DFT results

According to WC, ordered AlSb0.5As0.5 in R3m, rhombohedral ((0001)-plane biaxial strain: -0.8%) (remark: doubtful: it includes the strain energy of another functional's geometry) has an E_strain of -2.503 meV atom⁻¹. At the PBEsol level, In6AlAs4Sb3 in R3m (+1% biaxial strain in the (0001) plane) shows an E_strain of 1.969 meV atom⁻¹ and a direction-averaged in-plane stress σ_ip (positive for tension) of 1.004 GPa. At the MACE-MPA-0 (machine-learned potential) level, HfAl2PbO6 in Imm2, orthorhombic (under biaxial strain of -3% in the (010) plane, other dimensions fixed) shows an E_strain of 28.43 meV atom⁻¹ and a direction-averaged in-plane stress σ_ip (positive for tension) of -14.88 GPa. At the PBEsol level, a sheet of WMoS4 (-2% uniaxial strain along a shortest lattice vector) shows an E_strain of 5.523 meV atom⁻¹ and a uniaxial stress (tension positive) of -3.082 N/m. According to PBE+D3(BJ), ordered Ga0.5Al0.5Sb0.75P0.25 in P3m1, trigonal (under biaxial strain of +3% in the (0001) plane, other dimensions fixed) (remark: doubtful: it includes the strain energy of another functional's geometry) has an E_strain of 12.68 meV atom⁻¹. According to CHGNet 0.3.0+D3(BJ) (machine-learned potential), YLaO3 in P3m1, trigonal ((11-20)-plane biaxial strain: -1.2%) has an E_strain of 1.554 meV atom⁻¹ and a direction-averaged in-plane stress σ_ip (positive for tension) of -1.449 GPa. At the LDA level, ordered GaTe0.5Se0.5 in P-6m2, hexagonal ((0001)-plane biaxial strain: -2.4%) shows an E_strain of 10.23 meV atom⁻¹ and a direction-averaged in-plane stress σ_ip (positive for tension) of -2.702 GPa. According to PBEsol, Ga2AgLiO4 in P3m1, trigonal (uniaxial strain ∥ [0001]: +2.4%) has an E_strain of 2.339 meV atom⁻¹ and a uniaxial stress (tension positive) of 2.792 GPa. According to PET-OMAD-S+D3(BJ) (machine-learned potential), Ga2InN3 in P3m1, trigonal ((0001)-plane biaxial strain: +2%) has an E_strain of 9.869 meV atom⁻¹ and a direction-averaged in-plane stress σ_ip (positive for tension) of 6.141 GPa. At the PBE level, ordered Sc0.6In0.2Ga0.2N in I4mm, tetragonal (uniaxial strain ∥ [001]: -1%) shows an E_strain of 0.879 meV atom⁻¹ and a uniaxial stress (tension positive) of -2.460 GPa. According to PET-MAD-S 1.6 (machine-learned potential), Li2KBN2 in I4/mmm, tetragonal ((110)-plane biaxial strain: +1.5%) has an E_strain of 2.356 meV atom⁻¹ and a direction-averaged in-plane stress σ_ip (positive for tension) of 2.142 GPa. According to PET-MAD-S 1.6 (machine-learned potential), ZnTe in F-43m, cubic ((001)-plane biaxial strain: -1%) has an E_strain of 1.182 meV atom⁻¹ and a direction-averaged in-plane stress σ_ip (positive for tension) of -0.664 GPa.